With v2-sregTM, we obtain for NbVF6 in I4/mmm (+4.5% biaxial strain in the (001) plane) a magnetization M of 0.00 μB/atom.
With DD-PBE0+SOC, we obtain for AlGa₃TiO₈ in No. 8 (at 10 GPa) a calculated Eg^dir of 5.303 eV.
Calculations on cubic Cs₂AgBiCl₆ (-2.4% biaxial strain in the (001) plane) with r2SCAN meta-GGA yield a density of 4.293 g/cm^3, an average nearest-neighbor distance ⟨dNN⟩ of 2.858 Å, a shortest Cs nearest-neighbour distance of 3.732 Å, a maximum distance from Cs to its first-shell neighbors of 3.819 Å and an out-of-plane strain ε⊥ for the (001) orientation of 2.116 %.
With Stillinger-Weber (force field), we obtain for Cd₄Zn₃S₅Te₂ in No. 160 (+0.5% biaxial strain in the (0001) plane) (remark: without LO-TO splitting) a highest Γ-point phonon frequency of 428 1/cm.
Calculations on ZnGa₂ in No. 225 with r2SCAN+rVV10 yield a volume per atom of 17.7 Å³/atom.
Measurements on ZnSiAs2 (I-42d) find a band gap of 1.7 eV (chalcopyrite, 300 K, direct). With DD-RSH-CAM, we obtain for chalcopyrite ZnSiAs₂ a calculated VBM–CBM gap of 1.78 eV.
With rigid-ion Morse (force field), we obtain for CaZn3O4 in P-43m a Hill-averaged shear modulus GH of 19.75 GPa, an E_Hill of 56.26 GPa, an elastic constant C11 of 139.6 GPa, an elastic constant C12 of 116.5 GPa, an elastic constant C44 of 28.22 GPa and a Hill-averaged Poisson ratio of 0.424.
With r2SCAN meta-GGA, we obtain for LaMoGeN in No. 129 a volume per atom of 17.7 Å³/atom.
Calculations on PbCO₂Cl in No. 12 with MN15 yield a calculated VBM–CBM gap of 6.18 eV.
Calculations on CsLiS in No. 187 with DFT (PBEsol) (remark: without LO-TO splitting) yield a highest Γ-point phonon frequency of 359 1/cm.
Calculations on Al₂HfZn₃ in No. 123 with MS1 yield an electronic density of states near the Fermi level (within about 0.2 eV) of 0.397 states/eV per atom.
With DFT (PBEsol), we obtain for Ga₂BP₃ in No. 156 (+1.2% uniaxial strain along [0001]) a volume per atom of 17.3 Å³/atom.
With HSE06+D3(BJ), we obtain for AlSe in No. 166 (on the lattice of AlTe) a lowest optical-branch frequency at the BZ center (negative for an imaginary mode) of 65.70 1/cm.
Calculations on BeGeN₂ in No. 122 (+2.4% biaxial strain in the (001) plane) with DFT-LDA yield a volume per atom of 9.3 Å³/atom.
With PET-MAD-S 1.6 (machine-learned potential), we obtain for beta-HfMo₂O₈ in No. 15 (+1% biaxial strain in the (001) plane) (remark: without LO-TO splitting) a highest Γ-point phonon frequency of 976 1/cm.
Calculations on Nb2W3Al in R-3m with DFT (PBEsol) yield a lowest optical-branch frequency at the BZ center (negative for an imaginary mode) of 103.7 1/cm, a ρph(300 K) in the ab plane of 19.19 micro-ohm cm, a phonon-limited electrical resistivity ρc at 300 K of 19.77 micro-ohm cm, a dimensionless electron–phonon coupling λel-ph of 0.307 and an electronic mean free path ℓ at 300 K of 7.098 nm.
Calculations on Ga₅P₂AsSb₂ in No. 160 with PET-MAD-S 1.6 (machine-learned potential) yield a Hill-averaged shear modulus GH of 38.36 GPa, an E_Hill of 95.29 GPa, an elastic constant C11 of 115.4 GPa, an elastic constant C12 of 34.81 GPa, an elastic constant C13 of 29.97 GPa and an elastic constant C33 of 134.4 GPa.
Calculations on MgHfCu2Ga2 in P-3m1 with DFT (PBEsol) yield a formation energy of -0.34 eV per atom.
With r2SCAN meta-GGA, we obtain for Rb4HI3 in Pm-3m a density of 3.137 g/cm^3, an average nearest-neighbor distance ⟨dNN⟩ of 3.631 Å, a unit-cell parameter a of 7.262 Å, a mean separation ⟨d⟩ between iodine and its 6 closest neighbors of 3.631 Å and a mean separation ⟨d⟩ between hydrogen and its 6 closest neighbors of 3.631 Å.
Calculations on Pb₃S₂Se in No. 15 with r2SCAN+rVV10 yield a volume per atom of 27.1 Å³/atom.
Calculations on Sr₂Sc₃InO₈ in No. 8 (+2.25% biaxial strain in the (100) plane, other dimensions held) with r2SCAN meta-GGA yield a calculated Eg^dir of 3.599 eV.
With MS-PBEl, we obtain for TaMoVCrC₂ in No. 99 (+1% uniaxial strain along [110]) a calculated VBM–CBM gap of 0.00 eV.
Calculations on HfTiNb8 in Cmmm with DFT (PBEsol) yield a unit-cell parameter a of 4.645 Å, a lattice parameter b of 23.36 Å, a c-axis length of 3.267 Å, a density of 9.083 g/cm^3, an average nearest-neighbor distance ⟨dNN⟩ of 2.819 Å and a shortest Nb nearest-neighbour distance of 2.791 Å.
Calculations on LiVF6 in C2/m (+1.2% uniaxial strain along [001]) with r2SCAN+D3(BJ) yield an elastic strain energy of 0.178 meV per atom and a uniaxial stress σ (positive in tension) of 0.405 GPa.